Calculated properties

We ran PBEsol on HSE06 geometries on Tc on the Al site ($\mathrm{Tc_{Al}}$) in wurtzite AlN in No. 186 (charge +2, spin 1, about C3v symmetry, nucleus: N with 4 Al at 1.88 to 1.96 Å, 2.92 Å from the atom with the most spin) and found that its isotropic hyperfine parameter A$_{iso}$ of ¹⁴N is -0.26 MHz, its axial part b of the ¹⁴N hyperfine interaction (A∥ = a$_{iso}$ + 2b) is 0.10 MHz, its C$_Q$(¹⁴N) is 0.56 MHz and its spin-up minus spin-down electron count in the atom's Voronoi cell is -0.003 electrons. We ran r²SCAN on HSE06 geometries on Zn on Ga's site next to Zn on Ga's site in wurtzite GaN in P63mc (charge 0, spin 1, about Cs symmetry, nucleus: N with 2 Ga at 1.93 Å and 2 Zn at 2.06 Å, with the most spin) (remark: probably depends on the cell's size; in a test radical the isotropic part was over 25% off the all-electron value) and found that its isotropic hyperfine parameter A$_{iso}$ of ¹⁴N is 15.1 MHz and its axial part b of the ¹⁴N hyperfine interaction (A∥ = a$_{iso}$ + 2b) is 8.07 MHz. When an Al–vacancy defect pair ($\mathrm{Al_{B}}$–$\mathrm{V_{N}}$) in h-BN in No. 194 (at the measured lattice, charge 0, spin 1/2, about C2 symmetry, nucleus: N with 3 B at 1.43 to 1.47 Å, 1.43 Å from the atom with the most spin, mean of 2 alike) is calculated with DD-PBE0 on HSE06 geometries, the isotropic hyperfine parameter A$_{iso}$ of ¹⁴N is 15.9 MHz, the axial part b of the ¹⁴N hyperfine interaction (A∥ = a$_{iso}$ + 2b) is 2.31 MHz, the C$_Q$(¹⁴N) is -0.27 MHz and the spin-up minus spin-down electron count in the atom's Voronoi cell is 0.030 electrons. When a Hf–Si defect pair ($\mathrm{Hf_{Si}}$–$\mathrm{Si_{N}}$) in beta-Si$_3$N$_4$ in No. 176 (charge -2, spin 1/2, on the N site with 3 Si at a mean 1.74 Å, about C1 symmetry, nucleus: N with 3 Si at 1.70 to 1.83 Å, 2.73 Å from the atom with the most spin) is calculated with DD-PBE0 on HSE06 geometries, the isotropic hyperfine parameter A$_{iso}$ of ¹⁴N is 2.56 MHz, the axial part b of the ¹⁴N hyperfine interaction (A∥ = a$_{iso}$ + 2b) is 1.42 MHz, the C$_Q$(¹⁴N) is -2.30 MHz and the spin-up minus spin-down electron count in the atom's Voronoi cell is 0.027 electrons. When an Al–N defect pair ($\mathrm{Al_{C}}$–$\mathrm{N_{C}}$) in C in No. 227 (charge -1, spin 1/2, about Cs symmetry, nucleus: N with 2 C at 1.41 Å and 1 Al at 1.71 Å, part of the defect, 1.99 Å from the atom with the most spin) is calculated with DD-PBE0 on HSE06 geometries, the isotropic hyperfine parameter A$_{iso}$ of ¹⁴N is 111 MHz, the axial part b of the ¹⁴N hyperfine interaction (A∥ = a$_{iso}$ + 2b) is 11.3 MHz, the C$_Q$(¹⁴N) is 4.51 MHz and the spin-up minus spin-down electron count in the atom's Voronoi cell is 0.208 electrons. When a Be–N defect pair ($\mathrm{Be_{Si}}$–$\mathrm{N_{C}}$) in 4H-SiC (4H polytype, charge 0, spin 1/2, on the hexagonal site of C and the hexagonal site of Si, about Cs symmetry, nucleus: N with 3 Si at 1.85 Å and 1 Be at 1.89 Å, part of the defect, 3.25 Å from the atom with the most spin) is calculated with HSE06, the isotropic hyperfine parameter A$_{iso}$ of ¹⁴N is 0.23 MHz, the axial part b of the ¹⁴N hyperfine interaction (A∥ = a$_{iso}$ + 2b) is 0.59 MHz, the C$_Q$(¹⁴N) is -1.17 MHz, the EFG asymmetry parameter η is 0.08, the spin-up minus spin-down electron count in the atom's Voronoi cell is 0.009 electrons and the N$_p$↑ − N$_p$↓ in the atom's PAW sphere is 0.006 electrons.